DFT results

* GaAlAs2 (P1), Si substituting for As (site 4 of 4), 1 in 16: DFT-PBEsol substitution energy 1.73 eV
* half-Heusler HfNiSn, (110) facet, 4.3 Å film: PW91 E_vac − E_CBM 3.63 eV